CoC2O4·2H2O (C2/c, monoclinic)
functional: r2SCAN+U+rVV10
electron effective mass: 4.90 electron masses

Pd9SnSb2 (P4/mmm)
functional: r2SCAN
permittivity at 633 nm (ε1): -8.2
permittivity at 633 nm (ε2): 35

Rh6NbMg5 (Cmmm, orthorhombic)
functional: r2SCAN
colour CIELAB (L*): 79
colour CIELAB (a*): 0.00
colour CIELAB (b*): 1
colour CIELAB (C*): 1

TiTmGe (P4/nmm, tetragonal)
functional: r2SCAN
remark: 4f levels left out
theoretical band gap: 0.00 eV

IrNi3La2 (R-3m, rhombohedral)
functional: r2SCAN
interband ε2 (3 eV): 22
interband ε2 (5 eV): 8.9

WUKO6 (Imma, orthorhombic)
functional: HSE06
sizes of the largest moments within atomic spheres (U): 0.88 μB

PbCaBa (Pnma, orthorhombic)
functional: r2SCAN
electrons per atom (filled shells, Ba 5p): 6.0
band centre from the valence band top (filled shells, Ba 5p): -14.02 eV
electrons per atom (filled shells, Pb 6s): 1.8
band centre from the valence band top (filled shells, Pb 6s): -7.75 eV
electrons per atom (filled shells, Pb 6p): 4.5
band centre from the valence band top (filled shells, Pb 6p): -0.87 eV

CrInK2F6 (Pmmn, orthorhombic)
functional: r2SCAN + spin-orbit coupling
orbital moments (spins along c, Cr): -0.026 μB
orbital moments (spins along b, Cr): -0.026 μB

SnInCu6 (Pmm2, orthorhombic)
functional: r2SCAN
volume: 13.9 Å³ per atom

Ga4RuNi3 (P4/mmm, tetragonal)
functional: r2SCAN
field gradient Vzz (Ru): 3.52 ×10²¹ V/m²
field gradient's asymmetry (Ru): 0.00
quadrupole coupling size (Ru): 39.2 MHz
highest NQR line (Ru): 11.8 MHz

CeCaLi6O6 (P-31c, trigonal)
functional: r2SCAN
hole mass (in the ab plane): 7.0 m_e
hole mass (along c): 7.2 m_e

Fe5ZrB2 (Immm, orthorhombic)
functional: r2SCAN
formation energy: -0.29 eV per atom